Computed values

Q: What does PBEsol+D3(BJ) give for Ba2ZnPb [Fm-3m, cubic]?
A: The bulk elastic modulus is 37 GPa.

Q: What does SevenNet-0+D3(BJ) (machine-learned potential) give for YHfSbO6 [P312]?
A: The bulk elastic modulus is 144 GPa.

Q: What does MACE-MPA-0 (machine-learned potential) give for Mg2VO4 [C2/m]?
A: The bulk elastic modulus is 122 GPa.

Q: What does MACE-MPA-0 (machine-learned potential) give for Zr4TiGa [P4/mmm] (remark: doubtful: it relaxed to a cell whose proportions differ from the given one's by over 8%)?
A: The bulk elastic modulus is 104 GPa.

Q: What does DFT (PBEsol) give for Ga5AlNP5 [Cm, monoclinic]?
A: The bulk elastic modulus is 91 GPa.

Task: estimate the SevenNet-l3i5 (machine-learned potential) result for Sn3Si2Ge4C3 [Cm].
Answer: bulk elastic modulus 88 GPa

Q: What does DFT (PBEsol) give for GeHfO3 [R3m, rhombohedral]?
A: The bulk elastic modulus is 125 GPa.

Task: estimate the DFT (PBEsol) result for ZrNi2Cu3 [P6/mmm].
Answer: bulk elastic modulus 176 GPa

Q: What does DFT (PBEsol) give for BaMgO2 [P4/mmm, tetragonal]?
A: The bulk elastic modulus is 94 GPa.

Task: estimate the DFT (PBEsol) result for ZrAuIn [P6_3mc, hexagonal].
Answer: bulk elastic modulus 113 GPa

Q: What does SevenNet-l3i5 (machine-learned potential) give for Cs3RbSr2Ca2As4 [Fmm2, orthorhombic]?
A: The bulk elastic modulus is 15 GPa.

Task: estimate the PET-OMat-S (machine-learned potential) result for AgSbSn2 [P4/mmm, tetragonal].
Answer: bulk elastic modulus 51 GPa

Task: estimate the HSE12s result for LaFeSi3 [I4mm, tetragonal].
Answer: bulk elastic modulus 125 GPa

Q: What does SevenNet-0 (machine-learned potential) give for Lu3CuAg2O6 [C2/m, monoclinic]?
A: The bulk elastic modulus is 115 GPa.

Task: estimate the DFT (PBEsol) result for BaAgAuSiSe4 [C2, monoclinic].
Answer: bulk elastic modulus 36 GPa

Task: estimate the PET-OMAD-S (machine-learned potential) result for Ti2Nb4C3 [P-3m1, trigonal].
Answer: bulk elastic modulus 170 GPa